Simulation summary

monoclinic Ti4MoN5 in C2/m, neutral nitrogen vacancy (VN) (next to 2 Mo and 4 Ti), 30-atom cell, chemical potentials of the pure elements | r²SCAN | formation enthalpy 2.0 eV
pyrite-type palladium diselenide, (010) surface plane, 12.5 Å thick film | GGA-PBE (remark: doubtful) | near-Fermi-level density of states (DOS, window half-width ≈ 0.2 eV) 0.489 states/eV per atom
cubic PtFeNi6 in Fm-3m | GGA-PBEsol | E_f -0.1 eV per atom
rhombohedral ZnS (zinc sulfide) in R3m, (11-20) surface plane, 3.8 Å thick film | PET-MAD-S 1.6 (machine-learned potential) | surface formation energy 0.4 J/m²
monoclinic Sc3AlN4 in C2/m, neutral scandium vacancy (VSc) (site 1 of 2), 32-atom cell, chemical potentials of the pure elements | GGA-PBE | formation enthalpy 8.9 eV
chalcopyrite zinc silicon arsenide | GGA-PBEsol (remark: doubtful) | εs 15
rhombohedral Cd2SnGeO6 in R3, neutral tin-on-germanium antisite (SnGe), 40-atom cell, chemical potentials of the pure elements | PET-OMat-S+D3(BJ) (machine-learned potential) | formation enthalpy 0.0 eV
graphite (carbon) in P63/mmc, substitutional silicon impurity (SiC) (site 1 of 2), sublattice concentration 1/36 | PET-OMat-S (machine-learned potential) (remark: doubtful: it includes the strain energy of another functional's geometry) | substitution energy 4.6 eV
monoclinic TaNb2C3 in P2/m, neutral niobium vacancy (VNb) (site 3 of 3), 24-atom host supercell | GGA-PBEsol | near-Fermi-level density of states (DOS, window half-width ≈ 0.4 eV) 0.310 states/eV per atom
orthorhombic TiTaSi2 in Immm, (100) surface plane, 5.4 Å thick film | WC (remark: doubtful) | near-Fermi-level density of states (DOS, window half-width ≈ 0.2 eV) 0.842 states/eV per atom
melonite (nickel ditelluride), neutral tellurium-on-nickel antisite (TeNi), 27-atom supercell, Ni-rich conditions | GGA-PBE | formation enthalpy 2.4 eV
NaCl-type scandium bismuthide, (001) surface plane, 14.9 Å thick film | PET-MAD-S 1.6 (machine-learned potential) | surface formation energy 0.5 J/m²
Bh CoPt in P-6m2 | MACE-MPA-0 (machine-learned potential) | elastic stiffness coefficient c44 77.92 GPa | Poisson's ratio (Hill) 0.321 | longitudinal wave speed cL in a polycrystal 4.813 km s⁻¹ | shear sound speed (polycrystalline) 2.470 km s⁻¹ | θD from elastic constants 344.1 K
Mg2SnSiN4 in I-4, Ge substituting for Si, 1 in 4 | PET-OMat-S (machine-learned potential) | substitution energy 2.3 eV
orthorhombic TiPdSi2 in Pmn21 | DFT-LDA | near-Fermi-level density of states (DOS, window half-width ≈ 0.2 eV) 0.434 states/eV per atom
orthorhombic TaNb in Cmme | SevenNet-0 (machine-learned potential) | lowest Γ-point phonon frequency excluding acoustic modes (imaginary reported as negative) 44.86 1/cm
orthorhombic Ga4AlAs5 in Imm2, (100) surface plane, 4.0 Å thick film | GGA-PBEsol | ⟨dNN⟩ 2.407 Å | geometric slab thickness excluding atomic radii 2.529 Å | closest atom–atom distance 2.406 Å
SnPbSi4Ge6 in Cm | PET-OMat-S (machine-learned potential) | compression modulus 58 GPa
tetragonal La2NiS4 in I4/mmm, (100) surface plane, 11.7 Å thick film | PW91 | net magnetic moment μ 0.1 μ_B/atom
MnP-type nickel monosilicide in Pnma, (100) surface plane, 10.4 Å thick film | GGA-PBE | surface formation energy 2.1 J/m²
orthorhombic GeSi3O8 in Cmmm, neutral oxygen vacancy (VO) (site 3 of 3), 24-atom host supercell | GGA-PBE | mean outward relaxation of the nearest neighbours around the defect -0.023 Å | greatest distance moved by any host atom 0.092 Å
tetragonal Cd2SSe in P-4m2, at a (001) biaxial strain of +3% | GGA-PBE | calculated widest band gap in the vicinity of the Fermi level 0.696 eV | calculated E_gap (HOMO-LUMO) 0.696 eV
CuPt-type Ga2AsSb, (11-20) surface plane, 4.2 Å thick film | GGA-PBEsol | calculated Eg 1.2 eV; vs observed: bulk GaAs0.5Sb0.5 (alloy, F-43m): band gap = 0.81 eV
tetragonal LiGe in I41/a, (110) surface plane, 3.5 Å thick film | GGA-PBEsol | work function 3.3 eV